According to r2SCAN meta-GGA, Zn2Be3SeTe4 [R3m, No. 160] has a lowest q = 0 optical phonon frequency ν_opt (minus sign if imaginary) of 38.88 cm⁻¹.

At the DFT (PBEsol) level, CuLaMg2 [F-43m, No. 216] shows a lowest q = 0 optical phonon frequency ν_opt (minus sign if imaginary) of 87.92 cm⁻¹.

According to r²SCAN+D3(BJ), In2Ca2S5 [P-3m1, No. 164] (-1.6% isotropic strain within the (0001) plane) has a lowest q = 0 optical phonon frequency ν_opt (minus sign if imaginary) of 28.07 cm⁻¹.

At the r2SCAN meta-GGA level, PbSn5Se6 [C2/m] shows a lowest q = 0 optical phonon frequency ν_opt (minus sign if imaginary) of -49.88 cm⁻¹.

At the PET-OMat-S (machine-learned potential) level, Pd2Mg3Sr [P6/mmm, No. 191] shows a lowest q = 0 optical phonon frequency ν_opt (minus sign if imaginary) of 71.66 cm⁻¹.

According to optB88-vdW, La3As2P [P-3m1, No. 164] has a lowest q = 0 optical phonon frequency ν_opt (minus sign if imaginary) of 81.27 cm⁻¹.

According to HSE06 hybrid DFT, YOs2Al2B [P4/mmm] has a lowest q = 0 optical phonon frequency ν_opt (minus sign if imaginary) of 66.84 cm⁻¹.

At the PET-OMat-S (machine-learned potential) level, HgCdSr4As4 [Cm, No. 8] (+1% isotropic strain within the (001) plane) shows a lowest q = 0 optical phonon frequency ν_opt (minus sign if imaginary) of 45.19 cm⁻¹.

At the DFT (PBEsol) level, KCsAsH [P3m1, No. 156] shows a lowest q = 0 optical phonon frequency ν_opt (minus sign if imaginary) of 45.83 cm⁻¹.

According to DFT (PBEsol), HfBaTe3 [R-3c, No. 167] has a lowest q = 0 optical phonon frequency ν_opt (minus sign if imaginary) of -51.89 cm⁻¹.

At the HSE12s level, Cd2Fe3Si [R-3m] (+2.4% biaxial strain in the (0001) plane) shows a lowest q = 0 optical phonon frequency ν_opt (minus sign if imaginary) of 91.14 cm⁻¹.

According to DFT (PBEsol), InAgHf [P63/mmc, No. 194] has a lowest q = 0 optical phonon frequency ν_opt (minus sign if imaginary) of 55.37 cm⁻¹, a phonon contribution to the basal-plane electrical resistivity at room temperature of 74.16 uOhm cm, a ρph(300 K) along c of 16.09 uOhm cm, an electron-phonon coupling constant λ of 0.657 and a mean free path le of conduction electrons at room temperature of 3.525 nm.